Calculated properties

Formula  Case  Functional  Remark  Result
O-precovered Ru(0001) (0.25 ML, hcp sites, 2×2)  Si atom (bonded to 3 H and N) of intact adsorbed SiH3(NMe2), adsorbed at an areal density of 0.99/nm²  PBEsol ΔSCF on r2SCAN+rVV10 geometries  its lab check passed, but had no case like this; at best metastable, as a reacted form is lower  Si 2p3/2 core-level binding energy relative to EF (calibrated against one experimental peak) 100.68 eV
a-In-Zn-O (cation ratio In:Zn = 1:1)  O atom (bonded to 2 In and 1 Zn; to 2 In and 2 Zn without the defect; 2.16 Å from the defect) at an O vacancy (charge +2; the missing O was bonded to 3 In; nearest metals In at 1.9 Å, In at 2.1 Å, In at 2.6 Å, Zn at 2.9 Å and Zn at 3.3 Å)  LAK on r2SCAN geometries  such values missed their lab check; a learned potential made the glass  ¹⁷O quadrupolar coupling constant C_Q 5.29 MHz